DFT results

Crystal; Space group; Case; Theory; Remark; Result
magnesium zinc sulfide MgZn2S3; Imm2; substitutional N impurity at the S site (N_S), 2b (0, 0.5, 0.23); r²SCAN with HSE06 band edges; -; "transition level above valence band (0/-1) 0.91 eV; transition level below conduction band (0/-1) 2.78 eV"
HgCdTeSe; R3m; Se vacancy, in the growth that favours it most; r²SCAN+rVV10 with HSE06 band edges; further charges may be stable; formation energy with Fermi level in mid gap 1.14 eV